[B3LYP-D4/C-PCM with no outer waters] aqueous [Ge(C6H4O2)(OH)4]²⁻, octahedral, singlet, ligand bound by 2 phenolic O; ligand, in any protonation state: catecholate: bond length from Ge to the ligand's phenolic O = 1.967 Å, shortest bond distance r(Ge–OH) = 1.892 angstrom, maximum Ge–OH bond distance = 1.907 angstrom